According to r2SCAN-D4//ωB97X-D3(BJ), the gas-phase dissociation Ru(NMe2) → Ru + NMe2 (remark: not checked against measurements; an atom's spin-orbit lowering may be too small) has an energy required to break the bond at T = 0 K of 2.30 eV.
At the PBE0-D3(BJ)//ωB97X-D3(BJ) level, the gas-phase dissociation InMeF2 → InMeF + F (remark: not checked against measurements) shows an energy required to break the bond at T = 0 K of 4.61 eV.
According to B2GP-PLYP-D3(BJ)//ωB97X-D3(BJ), the reaction SiH2Cl(g) → SiHCl(g) + H(g) (remark: not checked against measurements) has an energy required to break the bond at T = 0 K of 2.51 eV.
At the PBE0-D3(BJ)//ωB97X-D3(BJ) level, the reaction SiH2ClBr(g) → SiH2Br(g) + Cl(g) (remark: not checked against measurements) shows an energy required to break the bond at T = 0 K of 4.56 eV.
At the CCSD(T)//ωB97X-D3(BJ) level, the reaction GaF3(C2H4)(g) → GaF2(C2H4)(g) + F(g) (remark: not checked against measurements) shows an energy required to break the bond at T = 0 K of 5.39 eV.
According to CCSD(T)//ωB97X-D3(BJ), vapor-phase SiCl(OH)3 splitting into neutral SiCl(OH)2 and OH fragments (remark: not checked against measurements) has an energy required to break the bond at T = 0 K of 5.82 eV.
At the ωB97M-V//ωB97X-D3(BJ) level, the gas-phase dissociation B(CO) → B + CO (remark: not checked against measurements) shows an energy required to break the bond at T = 0 K of 0.94 eV.
According to CCSD(T)//ωB97X-D3(BJ), the reaction InCl2I(g) → InClI(g) + Cl(g) (remark: not checked against measurements) has an energy required to break the bond at T = 0 K of 3.64 eV.
At the PBE0-D3(BJ)//ωB97X-D3(BJ) level, the gas-phase dissociation InCl2(NEt2) → InCl(NEt2) + Cl (remark: not checked against measurements) shows an energy required to break the bond at T = 0 K of 3.58 eV.
According to ωB97M-V//ωB97X-D3(BJ), the gas-phase dissociation SeO2Br → SeO2 + Br (remark: not checked against measurements) has an energy required to break the bond at T = 0 K of 0.08 eV.
At the ωB97M-V//ωB97X-D3(BJ) level, the gas-phase dissociation WF5 → WF4 + F (remark: not checked against measurements) shows an energy required to break the bond at T = 0 K of 4.59 eV.
At the ωB97M-V//ωB97X-D3(BJ) level, the gas-phase dissociation WCp(NO) → WCp + NO (remark: not checked against measurements; a ground state's spin is unsure; spin-contaminated; a structure keeps a stray imaginary mode) shows an energy required to break the bond at T = 0 K of 3.64 eV.
At the r2SCAN-D4//ωB97X-D3(BJ) level, the gas-phase dissociation AlCl3(SMe2) → AlCl3 + Me2S (remark: not checked against measurements) shows an energy required to break the bond at T = 0 K of 1.30 eV.
According to PBE0-D3(BJ)//ωB97X-D3(BJ), the gas-phase dissociation Mo(CO)4(NMe3) → Mo(CO)3(NMe3) + CO (remark: not checked against measurements) has an energy required to break the bond at T = 0 K of 1.63 eV.
According to r2SCAN-D4//ωB97X-D3(BJ), the gas-phase dissociation Si(OMe)3(OPh) → Si(OMe)3 + OPh (remark: not checked against measurements) has an energy required to break the bond at T = 0 K of 4.25 eV.
According to PBE0-D3(BJ)//ωB97X-D3(BJ), the reaction Ga(CF3)(g) → Ga(g) + CF3(g) (remark: not checked against measurements) has an energy required to break the bond at T = 0 K of 2.63 eV.
At the CCSD(T)//ωB97X-D3(BJ) level, Zn(allyl)(g) → Zn(g) + allyl(g) (remark: not checked against measurements) shows an energy required to break the bond at T = 0 K of 0.15 eV.
At the CCSD(T)//ωB97X-D3(BJ) level, the gas-phase dissociation nPrSH → CH3CH2CHSH + H (parent molecule: 1-propanethiol) (remark: not checked against measurements) shows an energy required to break the bond at T = 0 K of 3.98 eV.
According to r2SCAN-D4//ωB97X-D3(BJ), vapor-phase AcOH splitting into neutral CH3CO and OH fragments (parent molecule: acetic acid) (remark: not checked against measurements) has an energy required to break the bond at T = 0 K of 4.53 eV.
According to CCSD(T)//ωB97X-D3(BJ), the reaction NbOF(g) → NbF(g) + O(g) (remark: not checked against measurements; some of this molecule's thresholds have a large triples correction) has an energy required to break the bond at T = 0 K of 7.62 eV.
At the CCSD(T)//ωB97X-D3(BJ) level, the gas-phase dissociation Ru(C2H4)(CO) → Ru(C2H4) + CO (remark: not checked against measurements; some of this molecule's thresholds have a large triples correction; a ground state's spin is unsure) shows an energy required to break the bond at T = 0 K of 2.11 eV.
According to B2GP-PLYP-D3(BJ)//ωB97X-D3(BJ), the gas-phase dissociation IrCp(OH2) → IrCp + H2O (remark: not checked against measurements; a ground state's spin is unsure) has an energy required to break the bond at T = 0 K of 0.91 eV.
At the ωB97M-V//ωB97X-D3(BJ) level, the gas-phase dissociation Rh(C5Me5)(CO)2 → Rh(C5Me5)(CO) + CO (remark: not checked against measurements; a ground state's spin is unsure) shows an energy required to break the bond at T = 0 K of 2.13 eV.
At the r2SCAN-D4//ωB97X-D3(BJ) level, the reaction SiI3(g) → SiI2(g) + I(g) (remark: not checked against measurements) shows an energy required to break the bond at T = 0 K of 1.81 eV.
According to CCSD(T)//ωB97X-D3(BJ), the gas-phase dissociation MgEt(NH2) → MgEt + NH2 (remark: not checked against measurements) has an energy required to break the bond at T = 0 K of 3.63 eV.
At the PBE0-D3(BJ)//ωB97X-D3(BJ) level, the gas-phase dissociation TiCl3(OH) → TiCl2(OH) + Cl (remark: not checked against measurements) shows an energy required to break the bond at T = 0 K of 3.87 eV.
According to B2GP-PLYP-D3(BJ)//ωB97X-D3(BJ), the gas-phase dissociation B(CF3)2 → B(CF3) + CF3 (remark: not checked against measurements) has an energy required to break the bond at T = 0 K of 3.31 eV.
According to CCSD(T)//ωB97X-D3(BJ), the gas-phase dissociation Sn(OH) → Sn + OH (remark: not checked against measurements; an atom's spin-orbit lowering may be too small) has an energy required to break the bond at T = 0 K of 3.72 eV.
According to B2GP-PLYP-D3(BJ)//ωB97X-D3(BJ), the gas-phase dissociation IrF2(NH2) → IrF(NH2) + F (remark: not checked against measurements; a ground state's spin is unsure; spin-contaminated) has an energy required to break the bond at T = 0 K of 3.84 eV.
At the r2SCAN-D4//ωB97X-D3(BJ) level, the gas-phase dissociation GeCl2(OMe2) → GeCl2 + Me2O (remark: not checked against measurements) shows an energy required to break the bond at T = 0 K of 0.68 eV.
At the PBE0-D3(BJ)//ωB97X-D3(BJ) level, vapor-phase InH2(PH3) splitting into neutral InH2 and PH3 fragments (remark: not checked against measurements) shows an energy required to break the bond at T = 0 K of 0.39 eV.
According to CCSD(T)//ωB97X-D3(BJ), the gas-phase dissociation Si(OMe)(OEt) → Si(OEt) + OCH3 (remark: not checked against measurements) has an energy required to break the bond at T = 0 K of 4.81 eV.